DFT results

crystal & space group & method & result \\
\hline
LaAsO₄ (lanthanum orthoarsenate) & I4₁/a & mBJ & calculated lowest direct band-gap energy E_dir 4.960 eV \\
FeRuZrSi & Imm2 & PBEsol & V/N 13.6 Å³/atom \\